crystal, symmetry, case, method, remark, result
rutile-type SiO2, -, -, PBEsol, -, highest phonon frequency at q = 0 for the cell used in the calculation 926.2 1/cm
Sn2S3Te, P3m1, "Bi substituting for Te, 1 in 4", AM05, -, N(E) within ~0.4 eV of EF 0.280 states/eV per atom
monoclinic Sb2SeTe2, Cm, "2D form, 1-layer", LDA, doubtful: it includes the strain energy of another functional's geometry, formation enthalpy -0.1 eV atom⁻¹
orthorhombic TiVSi4, F222, -, MACE-MPA-0 (machine-learned potential), -, Voigt–Reuss–Hill shear modulus 106.5 GPa; VRH Young's modulus 259.9 GPa
monoclinic WMoS2Se2, Pm, "Re replacing Mo (Re_Mo) (site 2 of 2), 12.5% Re-doped", r2SCAN+D3(BJ), -, unit-cell parameter a 5.595 Å; unit-cell edge length b 3.233 Å; unit cell dimension c 12.71 Å; mean dopant–neighbour distance over the 6 closest atoms 2.441 Å; per-atom volume change ΔV/V0 -0.300 %
Ni3Fe, I4/mmm, "(100) surface, 3.5 Å film", PBEsol, -, E_vac − EF 4.9 eV
fcc Pt, -, "neutral N at an interstitial site (N_i), 27-atom cell, chemical potentials of the pure elements", r²SCAN, doubtful: it includes the strain energy of another functional's geometry, E_form 2.0 eV
orthorhombic Co3Ag(100), Pmmn, thickness t = 8.2 Å, PBE, -, magnetization M 1.3 μB/atom
Bi2Sb2SeSTe4, -, sheet, PBE, -, mean nearest-neighbour (NN) spacing 2.932 Å; thickness between the outermost atoms 7.386 Å; unit-cell parameter a 4.274 Å; unit-cell edge length b 7.400 Å; mean nearest-neighbour (NN) distance of selenium for a coordination number of 3 2.879 Å; mean nearest-neighbour (NN) distance of sulfur for a coordination number of 3 2.753 Å
hexagonal TiNbInC, P-6m2, "N replacing C (N_C), 1/8 substitution", r²SCAN, -, N(E) within ~0.4 eV of EF 0.382 states/eV per atom
rhombohedral InGa4P5, R3m, -, MACE-MPA-0 (machine-learned potential), -, bulk modulus B0 76 GPa
trigonal SrMg2Bi2, P-3m1, -, PET-OMAD-S (machine-learned potential), -, formation enthalpy -0.6 eV atom⁻¹
trigonal HfTi2, P-3m1, "neutral Ti vacancy (V_Ti) (next to 12 Ti), 24-atom host supercell, Ti-rich regime", PBEsol, -, E_form 2.2 eV
trigonal SnSSe, P3m1, "2D form, 3-layer", PBE+D3(BJ), -, mean nearest-neighbour (NN) spacing 2.638 Å; thickness between the outermost atoms 14.95 Å; average spacing between neighboring layers 5.935 Å
hexagonal RuIr(11-20), P-6m2, thickness t = 9.5 Å, PBEsol, -, N(E) within ~0.2 eV of EF 1.375 states/eV per atom
Na2LiRh3O6, C2/m, "F substituting for O (site 2 of 2), 1 in 18", PBE, -, total spin magnetic moment of the cell 1 Bohr magnetons; maximum local spin moment 0.368 Bohr magnetons